cubic La2O3 in Ia-3, interstitial Mg by HSE06 (remark: this charge state isn't settled) → d_min(Mg–O), q = +2 1.94 Å